Calculated properties

- La8Ge5Se (I-4): r²SCAN calculated band gap 0.00 eV
- Ti4Au4C3 (R-3m): r²SCAN Young's modulus 185 GPa
- HfTa2C3 (Cmcm): r²SCAN density 13.87 g/cm³, energy above competing phases 14 meV/atom, cohesive energy 8.36 eV/atom, states at Fermi level 0.35 per eV per atom
- diniobium carbide (P-3m1): r²SCAN+rVV10 bulk modulus 235 GPa
- Bi2MgO6 (P42/mnm): r²SCAN density 7.81 g/cm³, energy above competing phases 14 meV/atom, cohesive energy 3.98 eV/atom
- Hf3AsN3 (P4_2/mnm): r²SCAN formation energy -1.60 eV per atom
- terbium pyrogermanate (Fd-3m): an optimally tuned hybrid (remark: 4f levels left out) calculated band gap 5.93 eV
- Lu2Mg3Pb3 (0001) (P6_3/mcm): r²SCAN surface energy 0.74 J/m²
- LiP3H2 (Cc): HSE06 calculated band gap 2.89 eV
- MgAlIO6 (P4_2nm): HSE06 calculated band gap 3.48 eV
- Ag2HgSnTe3S (010) (Cm): r²SCAN (remark: on (010), C next to Ag, H to Ag and Te) barrier to splitting adsorbed CH4 in r2SCAN 2.21 eV, barrier to splitting gaseous CH4 in r2SCAN 2.1 eV, transition-state energy for splitting CH4 in r2SCAN 2.10 eV
- Al3AsS3 (Pmm2): HSE06 complexity factor of the holes in HSE06 2.9, hole mass in HSE06, in the lightest direction 0.33 mₑ, hole mass in HSE06, in the heaviest direction 11.92 mₑ, least vertical distance from the holes' band to the next, near its edge, in HSE06 0.09 eV, assured complexity factor of the holes in HSE06 2.6, assured density-of-states mass of the holes in HSE06 1.47 mₑ
- Ca2SnSe3 (C2/m): r²SCAN bulk modulus 52 GPa
- NiWO4 (P-421m): r²SCAN+U density 7.85 g/cm³, energy above competing phases 38 meV/atom
- brookite (titanium dioxide), face: (0 0 1): a learned potential, on slabs that it relaxed and DFT didn't mean surface energy of the equilibrium shape, from slabs that a learned potential relaxed and DFT didn't 1.16 J/m², share of the equilibrium shape on its main form of face, from slabs that a learned potential relaxed and DFT didn't 32 %, flatness of the equilibrium shape, from slabs that a learned potential relaxed and DFT didn't 1.01, elongation of the equilibrium shape, from slabs that a learned potential relaxed and DFT didn't 1.16, sphericity of the equilibrium shape, from slabs that a learned potential relaxed and DFT didn't 0.94, share of the equilibrium shape on {001}, from slabs that a learned potential relaxed and DFT didn't 0.00 %
- GaAl5O9 (P-3): r²SCAN net magnetic moment 0.00 μB per atom